Simulation summary

* amorphous InGaZnO4, O atom (bonded to 2 In, 1 Ga and 1 Zn at 1.88 to 2.17 Å), defect-free, quenched sample 1: r2SCAN with semicore states (remark: such values missed their lab check; a learned potential made the glass; the sign means little, as η is near 1) C_Q (e²qQ/h) of ¹⁷O -1.85 MHz